First-principles data

Crystal, System, Method, Remark, Result
Ga–Sb bond oxidation in GaCl2(H2O)-SbH2 (GaSb cluster model) by aqueous H2O2, "3 additional explicit water molecules, 1 M etchant, stepwise oxidation", ωB97M-V/C-PCM//B3LYP-D4, "this method missed its lab check; the change with temperature is unreliable; B3LYP-D4 and ωB97M-V disagree, so the saddle may be misplaced; probably too high, as this functional overestimates saddles with a long O-O bond; the metal has fewer neighbors than in many solids, so may react far more easily than its film; the metal may hold too few waters; ωB97M-V's barriers on metals are below measured ones", log10 of the reaction rate per bond in 1/s from the Eyring equation at 80 °C with 1 M etchant -4.6
aqueous oxidation of the Si-Si bond of Si(BH3⁻)(SiH3)(OH)-SiH3 (a cluster model of silicon with boron) by HO2⁻, "3 additional explicit water molecules, 1 M etchant, stepwise oxidation", LC-ωPBE-D3(BJ)/SMD//B3LYP-D4, this method missed its lab check; continuum solvation is poor at so high a charge, activation free energy at 25 °C (largest rise from the reactants or any earlier minimum) 84.3 kJ/mol; log10 of the reaction rate per bond in 1/s from the Eyring equation at 25 °C with 1 M etchant -2.0